With r²SCAN, we obtain for a neutral Ag vacancy in Sr6AgIn in C2/m (32-atom cell) an electronic DOS in a window of about ±0.4 eV centered on the Fermi energy of 0.955 states/eV per atom.

With r²SCAN, we obtain for W at the Nb position (next to 2 Hf, 10 Nb and 2 Ti) in ordered Hf0.5Ti0.5Nb3 in Cmmm (1/24 substitution) an electronic DOS in a window of about ±0.4 eV centered on the Fermi energy of 1.420 states/eV per atom.

Calculations on Cd substituting for Al (next to 11 Mo and 1 Nb) in NbMo11Al4 in Amm2 (1 in 8) with BEEF-vdW yield an electronic DOS in a window of about ±0.4 eV centered on the Fermi energy of 0.457 states/eV per atom.

Calculations on L12 TiIr3 in Pm-3m with OFR2 yield an electronic DOS in a window of about ±0.4 eV centered on the Fermi energy of 0.741 states/eV per atom.

Calculations on B1 Ga1 Ta4 in P4/mcc with SOGGA yield an electronic DOS in a window of about ±0.4 eV centered on the Fermi energy of 0.479 states/eV per atom.

With r2SCAN-L, we obtain for Au1 In1 Ni4 in F-43m (remark: not the ground state; doubtful) an electronic DOS in a window of about ±0.4 eV centered on the Fermi energy of 1.084 states/eV per atom.

Calculations on 9R-BaRuO3 in R-3m with AM05 yield an electronic DOS in a window of about ±0.4 eV centered on the Fermi energy of 0.607 states/eV per atom.

Calculations on Nb3 S1 in Pm-3n with GGA-PBEsol yield an electronic DOS in a window of about ±0.4 eV centered on the Fermi energy of 0.553 states/eV per atom.